Computed values

crystal & case & theory & remark & removal energy (at the easiest site found, with any ligands taken from the surface) [eV] \\
\hline
silicon (110), monolayer hydrogen-terminated (one H per top Si atom), after 7.2 H per nm² are replaced by bromine & removal of one surface atom as SiBr(g), 1.25 nm² cell & r2SCAN+rVV10 & not checked against measurements; a rebuilt layer, which a real surface needn't reach; an upper bound & 5.61 \\
initially unpassivated platinum (111) surface with oxygen adsorbed to an areal density of 5.0 atoms/nm² & removal of one surface atom as Pt(g), 0.80 nm² cell & RPBE//r2SCAN+rVV10 & not checked against measurements; an upper bound & 4.92 \\
initially unpassivated iridium (111) surface with sulfur adsorbed to an areal density of 3.9 atoms/nm² & removal of one surface atom as Ir(g), 0.76 nm² cell & RPBE//r2SCAN+rVV10 & not checked against measurements; an upper bound & 8.03 \\
AlN(10-10), with one NH2 on each top Al and one H on each top N, after adsorbing 1.1 HF per nm² & removal of one surface atom as NH3(g), 0.93 nm² cell & rev-vdW-DF2//r2SCAN+rVV10 & not checked against measurements; an upper bound & 0.36 \\
initially unpassivated copper (110) surface with fluorine adsorbed to an areal density of 11.2 atoms/nm² & removal of one surface atom as CuF2(g), 0.72 nm² cell & rev-vdW-DF2//r2SCAN+rVV10 & not checked against measurements; a rebuilt layer, which a real surface needn't reach; an upper bound & 2.78 \\
HF-modified α-MoO3(010) (3.1 molecules/nm² adsorbed on the bare surface) & removal of one surface atom as H2O(g), 1.29 nm² cell & HSE06//r2SCAN+rVV10 & not checked against measurements; an upper bound; the slab may be too thin & 1.06 \\
initially bare amorphous Al2O3 surface after substitution of 2 F for each of 7.2 O atoms per nm² & removal of one surface atom as AlF3(g), 1.11 nm² cell & r2SCAN+rVV10 & not checked against measurements; a rebuilt layer, which a real surface needn't reach; an upper bound; one patch of a glass that a learned potential made; the slab may be too thin & 5.47 \\
HF adsorbed at 2.3 nm⁻² on fluorinated bixbyite In2O3(111) bearing 3.4 bridge-bonded F per nm² & removal of one surface atom as H2O(g), 1.78 nm² cell & HSE06//r2SCAN+rVV10 & not checked against measurements; a rebuilt layer, which a real surface needn't reach; an upper bound & 1.11 \\